Computed values

* H adatom on Ag(100): transition-state theory on r2SCAN+rVV10 (remark: this method missed its lab check on barriers; only a scale, as the barrier is under 3 kT) rate per path of hopping in the easiest direction (25 °C) 3.7e+10 s⁻¹, rate per path of hopping in the easiest direction (100 °C) 9.1e+10 s⁻¹, rate per path of hopping in the easiest direction (250 °C) 2.4e+11 s⁻¹, rate per path of hopping in the easiest direction (400 °C) 3.9e+11 s⁻¹
* zinc blende ZnS, Zn vacancy (V(Zn)), μ_tot(q = +1) = 1 μB, μ_tot(q = 0) = 0 μB: HSE06 mass-weighted displacement ΔQ between the charge states (+1/0) 3.28 amu^½ Å, largest displacement of an atom between the charge states (+1/0) 0.26 Å
* N on O's site with added H near the interface of amorphous Al2O3 on β-Ga2O3(-201), 3.3 Å into the β-Ga2O3 from interface 1: HISS (remark: one site in one model; a metastable level in HSE06; the passivant doesn't stay bonded at the defect; includes a wider rearrangement of the stack; an unsure charge correction; its depth differs with its charge; the same calculation in HSE06 missed its lab check) transition level above valence band of β-Ga2O3 (+5/+4) 1.59 eV
* Ni2Si (space group Pnma, No. 62), B interstitial defect (B(i)), p(B2H6) = p(H2) = 1 bar, assuming no compound formation: PBEsol on rescaled r2SCAN geometries (remark: not checked against measurements) log10 of the solubility in B atoms per host atom (100 °C) -21.2, log10 of the solubility in B atoms per host atom (400 °C) -9.6, log10 of the solubility in B atoms per host atom (800 °C) -4.0
* amorphous 1:2:1 indium-gallium-zinc oxide, O atom (of those within 4 Å) whose 1s level changes most at an O vacancy holding two H (charge 0): LAK on r2SCAN geometries (remark: such values missed their lab check; a learned potential made the glass; some sites include a lasting rearrangement of the glass) size of the quadrupole coupling C_Q of ¹⁷O (mean over 8 sites) 3.78 MHz, size of the quadrupole coupling C_Q of ¹⁷O (lowest of 8 sites) 1.79 MHz, size of the quadrupole coupling C_Q of ¹⁷O (highest of 8 sites) 5.54 MHz, scatter (1σ) of the size of the quadrupole coupling C_Q of ¹⁷O (over 8 sites) 1.41 MHz
* Si2Cl6 adsorbed on the Si-terminated (111) face of CoSi2 after preadsorption of 5.4 CH2CHCH2 species per nm², supercell area of 1.12 nm²: rev-vdW-DF2 (remark: the surface itself rearranges) longest Cl-Si bond length within the adsorbate 2.06 Å, Si-Si bond length within the adsorbate 2.35 Å
* amorphous oxide of In and Ga in the atomic ratio 2:1, In atom (with a share of the trapped electrons; neighbours O at 2.10, 2.21, 2.24, 2.29 and 2.37 Å; nearest metal Ga at 3.10 Å; 2.06 Å from the defect) at an O vacancy (charge 0; the missing O was bonded to 2 In and 1 Ga; nearest metals In at 1.9 Å, In at 2.1 Å, Ga at 2.2 Å, In at 3.6 Å and In at 3.6 Å): HSE06 ΔSCF on r2SCAN geometries (remark: not checked against measurements; a learned potential made the glass; it may ionize in a larger cell) core-level In 3d binding-energy shift (relative to its element's mean in the defect-free film) -0.28 eV
* surface step CHOH* → CH* + OH* on silicon/titanium-terminated C54-TiSi2(131), cell axes a < b < c: harmonic transition-state theory on RPBE//rev-vdW-DF2 log10 of the forward rate constant in s⁻¹ (200 °C) 11.6, log10 of the forward rate constant in s⁻¹ (300 °C) 11.9, log10 of the forward rate constant in s⁻¹ (400 °C) 12.1, log10 of the backward rate constant in s⁻¹ (300 °C, per site at unit coverages) -4.9
* ZnTe, Ag interstitial defect (Ag(i)), using elemental reference phases for the atomic chemical potentials: HSE06 (remark: a lower state may be missing; not checked against measurements) formation energy with Fermi level in mid gap 1.45 eV, most stable charge with Fermi level in mid gap 1 e, formation energy with Fermi level at valence band top (charge +1) 0.29 eV
* α-Al2O3 (0001) (hydroxylated, bridging OH: 15.3 nm⁻²), O atom (bonded to C and Zr; one of 4 alike) of intact adsorbed Zr(OMe)4, adsorbed at an areal density of 0.73/nm²: PBEsol ΔSCF on r2SCAN+rVV10 geometries (remark: not checked against measurements) core-level O 1s binding-energy shift (relative to O bonded to C and Zr in gaseous Zr(OMe)4) -1.92 eV
* polar o-phase (Pca21) Hf0.5Zr0.5O2 (011) film with 8 layers of metal ions and vacuum on both sides, polar axis: c, ordering: alternate Hf/Zr planes, surface substitution: O → NH, count on each face: 1 per 37 Å² cell: HSE06 on r2SCAN+rVV10 geometries (remark: not checked against measurements; includes the effect of the field from its faces' net charge; it may have no barrier to the lower form; only metastable) excess energy per surface area (mean of both faces, relative to the crystal and free NH3 and H2O at 0 K) 2.067 J/m², energy relative to the bulk monoclinic (P21/c) phase and free NH3 and H2O at 0 K 670.8 meV per cation
* wurtzite AlN (space group P63mc), B on Al's site next to C on N's site, charge +2, spin 1/2, about Cs symmetry, nucleus: Al with 4 N at 1.86 to 2.02 Å, 3.13 Å from the atom with the most spin, mean of 2 alike: DD-PBE0 on HSE06 geometries (remark: the isotropic part lacks core polarization) isotropic ²⁷Al hyperfine coupling a 34.0 MHz, axial ²⁷Al hyperfine coupling b (A∥ = a + 2b) 3.36 MHz
* the aqueous conversion of [Zr(C3H2O4)2(OH)(H2O)2]⁻ (pentagonal bipyramidal, singlet, ligand bound by 4 carboxyl O) to [Zr(C3H2O4)2(OH)(H2O)]⁻ (octahedral, singlet, ligand bound by 4 carboxyl O), balanced by liquid water; ligand, in any protonation state: malonate: r2SCAN-D4/SMD//B3LYP-D4 with no outer waters (remark: not checked against measurements) standard Gibbs energy change at 25 °C -2.6 kJ/mol
* the reaction Mo((CH3)3CN)2(N(CH3)2)2* → Mo(CH3C(CH2)(CH3)N)((CH3)3CN)(N(CH3)2)2* + H* on Mo(321) precovered with 7.8 O per nm², 1.67 nm² cell: harmonic transition-state theory on RPBE//rev-vdW-DF2 (remark: the layer rearranges into a higher form than its reference, and a lower one may exist; it may split as it lands; may be too fast, as any rise to the separated fragments isn't counted; the reactant is unbound in this method, so this means little) log10 of the forward rate constant in s⁻¹ (200 °C) 4.9, log10 of the forward rate constant in s⁻¹ (300 °C) 6.3, log10 of the forward rate constant in s⁻¹ (400 °C) 7.3
* SiC (space group F-43m, No. 216), S_C at the Si core of the 30° Shockley partial dislocation, Burgers vector 1/6⟨112⟩, line along ⟨110⟩, glide plane (111), core structure: glide set, with its core atoms paired along the line, one defect per 12.3 Å of line: HSE06 on r2SCAN geometries (remark: not checked against measurements) most stable charge state (at the core, Fermi level at mid-gap) 2 e, most stable charge state (in the bulk, Fermi level at mid-gap) 2 e, transition level above the bulk valence band (+2/+1, at the core) 2.12 eV
* amorphous oxide of Ga and Zn in the atomic ratio 5:1, Ga atom (neighbours O at 1.85, 1.88 and 1.89 Å; H at 1.56 Å; nearest metal Ga at 2.92 Å; 1.56 Å from the defect) at interstitial H (charge -1; as H on metal; nearest metals Ga at 1.6 Å, Ga at 2.6 Å, Ga at 2.7 Å, Ga at 2.8 Å and Zn at 2.9 Å): r2SCAN (remark: such values missed their lab check; a learned potential made the glass; usually not the lowest form at this charge) quadrupole coupling C_Q of ⁷¹Ga -27.0 MHz, field-gradient asymmetry η 0.62